First-principles data

Y3Co2Ga [P4/mmm], -0.75% isotropic strain within the (001) plane by hybrid DFT (HSE06) (remark: without LO-TO splitting) => highest Γ-point phonon frequency 185 cm-1